DFT results

According to r2SCAN+rVV10, hexagonal CuScO$_{2}$(10$\bar{1}$0) with a rhombohedral PdCoO$_{2}$(01$\bar{1}$2) overlayer (remark: this method failed a lab check: work of separation) has an ideal work of separation of 1.26 J/m2.
According to r2SCAN+rVV10, Ta-terminated Ta$_{2}$AlC(0001) with an In(101) overlayer has an ideal work of separation of 3.13 J/m2, a work of adhesion (capped at twice the metal surface energy) of 1.03 J/m2, a θ$_{c}$ of 0 deg and a film–substrate separation of 2.40 Å.
At the r2SCAN+rVV10 level, Ccce AuSn4(010) on Fd-3m TiW(100) [bcc (100)] shows an ideal work of separation of 3.04 J/m2, a shortest distance across the interface of 2.72 Å and a work function difference (AuSn$_{4}$ minus TiW) of 0.39 eV.
At the r2SCAN+rVV10 level, AlN(11$\bar{2}$0) with an Ag(001) overlayer (remark: this method failed its lab check) shows an ideal work of separation of 1.24 J/m2, a work of adhesion (capped at twice the metal surface energy) of 1.24 J/m2 and a θ$_{c}$ of 93 deg.
At the r2SCAN+rVV10 level, tetragonal Ba$_{2}$SnO$_{4}$(001) with a trigonal BaMg$_{2}$Sb$_{2}$(0001) overlayer shows an ideal work of separation of 0.99 J/m2, a shortest distance across the interface of 1.95 Å and an interface dipole Δ of 2.60 eV.
At the r2SCAN+rVV10 level, monoclinic TiS$_{3}$(001) with a cubic NiAl(110) overlayer (remark: this method failed a lab check: work of separation) shows an ideal work of separation of 1.07 J/m2.
According to r2SCAN+rVV10, P21/c MoO2(010) on R-3c Al2O3(0001) (remark: this method failed a lab check: work of separation) has an ideal work of separation of 0.68 J/m2.
According to r2SCAN+rVV10, orthorhombic GeS(001) with an orthorhombic Ag$_{2}$O$_{3}$(010) overlayer has an ideal work of separation of 3.10 J/m2, a shortest distance across the interface of 1.70 Å and an interface dipole Δ of 2.11 eV.
According to r2SCAN+rVV10, rhombohedral Fe$_{2}$O$_{3}$(0001) with a rhombohedral MgTiO$_{3}$(0001) overlayer has an ideal work of separation of 2.95 J/m2, a shortest distance across the interface of 2.09 Å and an interface dipole Δ of -0.82 eV.
According to r2SCAN+rVV10, diamond-structured C(111) with an AgMg(110) overlayer (remark: this method failed its lab check) has an ideal work of separation of 1.02 J/m2, a work of adhesion (capped at twice the metal surface energy) of 1.02 J/m2 and a θ$_{c}$ of 94 deg.
According to r2SCAN+rVV10, Pt$_{2}$Si(100) with an Os(0001) overlayer has an ideal work of separation of 4.13 J/m2, a work of adhesion (capped at twice the metal surface energy) of 4.13 J/m2, a θ$_{c}$ of 82 deg and a film–substrate separation of 2.12 Å.
At the r2SCAN+rVV10 level, monoclinic BiO$_{2}$(111) with an orthorhombic YF$_{3}$(101) overlayer shows an ideal work of separation of 0.89 J/m2, a shortest distance across the interface of 2.20 Å and an interface dipole Δ of -0.08 eV.